First-principles data

r2SCAN meta-GGA gives B2 ScRu (space group No. 221) a bulk modulus B of 152 GPa.

r2SCAN meta-GGA gives YTa₇O₁₉ (space group No. 188) a bulk modulus B of 202 GPa.

DFT (PBEsol) gives MnBe2Si (space group R3m) a bulk modulus B of 148 GPa.

r2SCAN meta-GGA predicts that La₃Lu₂Ga₃O₁₂ (space group No. 230) has a bulk modulus B of 145 GPa.

DFT (PBEsol) predicts that Ti₃Zn₂Ga (space group No. 65) has a bulk modulus B of 126 GPa.

r2SCAN meta-GGA predicts that Ti₅Nb₃ (space group No. 25) has a bulk modulus B of 121 GPa.

r2SCAN meta-GGA gives MgBeSi₂As₄ (space group No. 82) a bulk modulus B of 73 GPa.

r2SCAN meta-GGA predicts that Hf₃AuN (space group No. 63) has a bulk modulus B of 184 GPa.